- NdEuCuS3 (Pnma): r2SCAN (remark: 4f levels left out) computed band gap 0.11 eV
- Er2ZrS5 (Pnma): HSE06 (remark: 4f levels left out) computed band gap 2.07 eV
- C7H12AgNO3S (C2): HSE06 computed band gap 4.61 eV
- Fe2Pt (P63/mmc): r2SCAN computed band gap 0.00 eV
- Ca2Al2Hf2O9 (Pbcn): r2SCAN computed band gap 5.74 eV
- SrPd2F6 (C2/m): HSE06 computed band gap 2.38 eV
- Ca2Ag17 (R-3m): r2SCAN computed band gap 0.00 eV
- Fr2Be3S4 (Ibam): HSE06 computed band gap 3.90 eV
- Ti7Nb3Ga3Sb3 (P-62m): r2SCAN computed band gap 0.00 eV
- NbNi2Pd (Pmmn): r2SCAN computed band gap 0.00 eV
- LiPb2GaCl6 (R3): r2SCAN+rVV10 computed band gap 3.20 eV
- NaCoNbS3 (P21/m): HSE06 computed band gap 0.95 eV